At the PBEsol level, Fr3KBr4 (Cmmm) shows a me* of 0.33 mₑ.
At the HISS level, tetragonal Br₂CsF (P4/mmm, #123) shows a me* of 0.45 mₑ.
At the r²SCAN level, the point defect Ga_{P}× (next to 2 Al and 2 Ga) in monoclinic ordered Ga₀.₇₅Al₀.₂₅P₀.₇₅As₀.₂₅ (Pm, #6) (relative to the pure elements, supercell of 32 atoms) shows a formation enthalpy of 3.42 eV.
According to r²SCAN, a (11-20)-oriented surface of hexagonal AuCuZr (P-6m2, #187) (8.9 Å thin film) has a near-Fermi-level density of states (DOS, window half-width ≈ 0.2 eV) of 0.902 states/eV per atom.
At the PBEsol+SOC level, a two-dimensional (2D) nanosheet of rhombohedral MnPdTe₂ (R3m, #160) (1L nanosheet) (remark: doubtful) shows an E_vac − EF of 4.77 eV.
According to r²SCAN, the point defect Bi_{Pb} in cubic NbO₆Pb₂Ti (Fm-3m, #225) (site fraction 1/8) has a near-Fermi-level density of states (DOS, window half-width ≈ 0.4 eV) of 0.350 states/eV per atom.
According to r²SCAN, a (001)-oriented surface of orthorhombic PbS₂SeSn₂ (Cmc2₁, #36) (8.8 Å thin film) has an EA of 3.56 eV.
According to HSE06, tetragonal AlNaSe₂ (I-42d, #122) has a calculated widest DOS gap near the Fermi level EF of 3.697 eV and a calculated HOMO-LUMO energy gap ΔEHL of 3.697 eV.
At the optB88-vdW level, the point defect Zr_{Ti} in orthorhombic AsRhTi (Pnma, #62) (x_Zr = 25%) (remark: doubtful: the average over energy may be far from the value at the Fermi level itself, and can even change the other way) shows a near-Fermi-level density of states (DOS, window half-width ≈ 0.4 eV) of 0.461 states/eV per atom.
At the HSE06+D3(BJ) level, the point defect In_{Mo} in monoclinic MoS₃TaTe (P2/m, #10) (site fraction 1/4) shows a substitution energy of 3.71 eV.
At the r2SCAN+SOC level, tetragonal AsLa₂Se (I4₁/amd, #141) shows a near-Fermi-level density of states (DOS, window half-width ≈ 0.2 eV) of 0.397 states/eV per atom.
At the PBEsol level, a (001)-oriented surface of tetragonal FrRb₂TaTe₄ (I-42m, #121) (9.2 Å thin film) shows a calculated energy band gap of 1.41 eV.
At the HSE06 level, monoclinic CaGdLi₂Pb₂ (C2/m, #12) shows a near-Fermi-level density of states (DOS, window half-width ≈ 0.4 eV) of 0.343 states/eV per atom, a spin polarisation in the vicinity of the Fermi level of -6.89 % and a maximum site-projected spin moment of 7.163 μ_B.
According to HSE06, the point defect V_{Zr}× (6-fold site) in monoclinic N₂OZr₂ (C2/m, #12) (30-atom supercell) has a calculated widest DOS gap near the Fermi level EF of 0.921 eV, a calculated HOMO-LUMO energy gap ΔEHL of 0.368 eV, a net spin magnetisation per cell of 4 μ_B and a maximum site-projected spin moment of 0.758 μ_B.
At the PBEsol level, the point defect N_{O} (6-fold site) in tetragonal ClLaNb₂O₇Rb₂ (P4/mmm, #123) (x_N = 7.14%) shows a calculated widest DOS gap near the Fermi level EF of 0.343 eV.
According to PBEsol, the (100) surface of TiPdAu (I4mm) (8.3 Å film) has a near-Fermi-level density of states (DOS, window half-width ≈ 0.2 eV) of 1.139 states/eV per atom.